First-principles data

Crystal & Symmetry & Method & Remark & E_f [eV/atom] \\
\hline
Pb3Ti2SnO9 & P4mm, tetragonal & r2SCAN+rVV10 & doubtful: it includes the strain energy of another functional's geometry & -2.31 \\
Hf3TaTi4Si8 & Pm & PET-OMat-S (machine-learned potential) & - & -0.74 \\
FeRhPtAl & Pmmm & RPBE & doubtful: it includes the strain energy of another functional's geometry & -0.53 \\
Ga2PBr & R3m, rhombohedral & r2SCAN & doubtful: it includes the strain energy of another functional's geometry & -0.34 \\
La2PbSnO6 & R-3, rhombohedral & PBEsol & doubtful: it includes the strain energy of another functional's geometry & -2.48 \\
Mn3CoSi4 & R3, rhombohedral & vdW-DF-cx & doubtful: it includes the strain energy of another functional's geometry & -0.52 \\
Cu2Cd3Sn3O8 & C2 & r2SCAN & - & -1.10 \\
ZrTaN2 & P-3m1, trigonal & PBE & - & -1.10 \\